DFT results

At the LDA level, the (100) facet of CaScTaIr2 (No. 119) (t_film = 6.5 Å) shows an electronic DOS in a window of about ±0.2 eV centered on the Fermi energy of 1.029 states/eV per atom.
At the r2SCAN level, the (10-10) surface of LaC8 (P6/mmm) (8.6 Å film) shows an electronic DOS in a window of about ±0.2 eV centered on the Fermi energy of 0.240 states/eV per atom.
At the WC level, the (11-20) facet of Hf3ZrBi2As2 (No. 156) (t_film = 9.8 Å) shows an electronic DOS in a window of about ±0.2 eV centered on the Fermi energy of 0.468 states/eV per atom.
According to PBEsol, MgPtCuIn (F-43m) has an electronic DOS in a window of about ±0.2 eV centered on the Fermi energy of 0.293 states/eV per atom, a mean Fermi speed of 11.30 10⁵ m/s, an arithmetic mean of the Voigt and Reuss shear moduli of 29.63 GPa, a polycrystalline Young's modulus (Hill) of 82.28 GPa, a c11 of 131.4 GPa and a c12 of 118.9 GPa.